When CaLa2SnO6 (space group R-3) is calculated with r²SCAN shifted to the HSE06 gap, the photon energy hν at the 1 per micron onset of direct absorption is 6.13 eV, the theoretical offset of the absorption onset above the band gap is 0.34 eV, the photon energy hν at the 10 per micron onset of direct absorption is 6.30 eV, the direct optical absorption coefficient α at λ = 589 nm is 0.00 per μm and the ideal solar cell efficiency η (thickness L = 0.5 μm, direct absorption) is 0.0 %.
When CsSmSe$_{2}$ (space group R-3m, no. 166) is calculated with r²SCAN+rVV10 shifted to the HSE06 gap (remark: 4f levels left out), the photon energy hν at the 1 per micron onset of direct absorption is 3.22 eV, the theoretical offset of the absorption onset above the band gap is 0.66 eV, the photon energy hν at the 10 per micron onset of direct absorption is 3.30 eV, the direct optical absorption coefficient α at λ = 589 nm is 0.00 per μm and the ideal solar cell efficiency η (thickness L = 0.5 μm, direct absorption) is 2.1 %.